* CH<sub>3</sub>CHCHC on the (211) surface of iridium: RPBE//rev-vdW-DF2 (remark: the same calculation in rev-vdW-DF2 missed its lab check) formation energy with CH<sub>4</sub>(g) and H<sub>2</sub>(g) as reference states 3.88 eV
* interstitial O in amorphous In-Zn-O with an In/Zn atomic ratio of 1/3, at a site where it rests at charge 0 as a peroxide ion, with O bonded to Zn at 2.00 Å, Zn at 2.08 Å, Zn at 2.22 Å, and O bonded to Zn at 2.04 Å, In at 2.13 Å, Zn at 2.13 Å, Fermi level at the conduction band minimum, against ½O2: DD-PBE0 (remark: a learned potential made the glass; not checked against measurements, and a related check on crystals missed; one site in one model) formation energy of the defect in the 0 charge state 1.00 eV, formation energy of the defect in the -2 charge state -0.76 eV
* interstitial O in amorphous Ga-Zn-O with an Ga/Zn atomic ratio of 1/5, at a site where it rests at charge 0 as a peroxide ion, with O bonded to Zn at 2.01 Å, Zn at 2.05 Å, Zn at 2.08 Å, and O bonded to Zn at 2.00 Å, Zn at 2.14 Å, Fermi level at the conduction band minimum, against ½O2: HSE06 (relaxed in HSE06) (remark: a learned potential made the glass; not checked against measurements, and a related check on crystals missed; one site in one model; a lower form of another sort isn't counted) formation energy of the defect in the -1 charge state 0.16 eV
* N on O's site in amorphous In-Ga-Zn oxide (In:Ga:Zn = 2:1:2), at an O site originally bonded to Zn at 2.01 Å, In at 2.08 Å, In at 2.19 Å, In at 2.24 Å, Fermi level at the conduction band minimum, against ½N2 and ½O2: HSE06 (remark: a learned potential made the glass; not checked against measurements, and a related check on crystals missed; a single hole may be bound too weakly; one site in one model) formation energy of the defect in the 0 charge state 4.81 eV
* Cl interstitial in amorphous InGaZnO<sub>4</sub>, at a site where it rests at charge -1 as a chloride ion, with Cl bonded to Zn at 2.39 Å, In at 2.70 Å, Zn at 2.71 Å, In at 2.83 Å, Fermi level at the conduction band minimum, against ½Cl2: HISS (remark: a learned potential made the glass; not checked against measurements; one site in one model; includes a lasting rearrangement of the glass) formation energy of the defect in the -1 charge state -1.43 eV
* TiCl* on Al-terminated Al<sub>3</sub>Ti(110): r2SCAN+rVV10//rev-vdW-DF2 (remark: the same calculation in rev-vdW-DF2 missed its lab check) formation energy w.r.t. Ti(s) + HCl(g) + H<sub>2</sub>(g) -1.92 eV
* F_O defect in a-In-Ga-Zn-O with a cation ratio of In:Ga:Zn = 4:1:1, O site initially coordinated by four In (2.05, 2.18, 2.26, 2.46 Å), Fermi level at the CBM, chemical potentials from ½F<sub>2</sub> and ½O<sub>2</sub>: r2SCAN (remark: a learned potential made the glass; not checked against measurements; one site in one model) formation energy of the defect in the +1 charge state -1.81 eV
* Mo((CH3)3CN)2(N(CH3)2)2(NH2) adsorbed on Mo/N-terminated β-Mo2N(001): optB88-vdW//rev-vdW-DF2 (remark: the same calculation in rev-vdW-DF2 missed its lab check) ΔE<sub>f</sub> [Mo(s), CH<sub>4</sub>(g), NH<sub>3</sub>(g), H<sub>2</sub>(g) reference] 4.64 eV
* oxygen vacancy (V_O) in amorphous indium gallium oxide with In:Ga = 1:2, averaged over sites, Fermi level at E<sub>C</sub>, chemical potential from ½O<sub>2</sub>: HSE06 (relaxed in HSE06) (remark: a learned potential made the glass; not checked against measurements) formation energy of the defect in the +2 charge state 3.85 eV
* CH<sub>3</sub>C(C)CHC(C)CH<sub>3</sub> on N/Ru(0001) at an N precoverage of 3.9 atoms/nm², slab cell with a surface area of 1.02 nm²: r2SCAN+rVV10//rev-vdW-DF2 (remark: the same calculation in rev-vdW-DF2 missed its lab check on clean surfaces; the layer rearranges into a higher form than its reference, and a lower one may exist; the search may have missed a lower arrangement of the layer) formation energy with CH<sub>4</sub>(g) and H<sub>2</sub>(g) as reference states 6.34 eV, adsorption energy difference from the bare surface (positive if weaker) 1.10 eV
* self-trapped holes (a peroxide at charge +2) in amorphous In-Ga oxide (In:Ga = 2:1), on atoms within a few Å of an O site at the top of the valence band, originally bonded to In at 2.14 Å, In at 2.19 Å, In at 2.20 Å, In at 2.27 Å, Fermi level at the conduction band minimum, against the perfect film: r2SCAN (remark: a learned potential made the glass; not checked against measurements, and a related check on crystals missed; one site in one model) formation energy of the defect in the +2 charge state 1.94 eV
* Ti(N(CH3)2)3Cp adsorbed on Si-terminated C54-TiSi2(111): rev-vdW-DF2 (remark: this method missed its lab check) formation energy referenced to the free CpTi(N(CH<sub>3</sub>)<sub>2</sub>)3 molecule -1.24 eV, ΔE<sub>f</sub> [Ti(s), CH<sub>4</sub>(g), NH<sub>3</sub>(g), H<sub>2</sub>(g) reference] 8.13 eV
* CH2NH2 adsorbed on Si-terminated NiSi2(111): rev-vdW-DF2 (remark: this method missed its lab check) E<sub>f</sub> [CH<sub>4</sub>(g)/NH<sub>3</sub>(g)/H<sub>2</sub>(g) reference] 0.56 eV
* atomic Al adsorbed on Al-terminated θ-CuAl2(001) precovered with 10.9 O per nm², 1.46 nm² cell: optB88-vdW//rev-vdW-DF2 (remark: the same calculation in rev-vdW-DF2 missed its lab check on clean surfaces; the surface itself rearranges; the layer has a lower arrangement that the search missed; may include a further rebuilding of the surface) E<sub>f</sub> vs. bulk Al -0.83 eV, adsorption energy difference from the bare surface (positive if weaker) -0.83 eV
* CCHCO on the (111) surface of nickel: optB88-vdW//rev-vdW-DF2 (remark: the same calculation in rev-vdW-DF2 missed its lab check) E<sub>f</sub> [CH<sub>4</sub>(g)/H<sub>2</sub>O(g)/H<sub>2</sub>(g) reference] 4.24 eV
* WHCp2 adsorbed on W(110): rev-vdW-DF2 (remark: this method missed its lab check) formation energy w.r.t. W(s) + CH<sub>4</sub>(g) + H<sub>2</sub>(g) 7.73 eV